Compound  Symmetry  Method  Result
NaLiZnSe2  Amm2  r2SCAN  electronic contribution to the dielectric constant from r2SCAN 4.76
IrCaK$_3$H$_6$  P312  r2SCAN  volume per atom 28.4 Å3/atom
β-SnF$_2$  -  an independent-particle absorption spectrum (r2SCAN+rVV10, shifted to HSE06's gap)  ion-clamped dielectric constant within the independent-particle approximation (IPA) 3.46; polarization anisotropy of the absorption onset 0.02 eV; calculated blueshift of the optical absorption onset from the electronic band gap 0.64 eV
CuNa$_2$Sb  Cmcm  HSE06  calculated min. direct gap 1.26 eV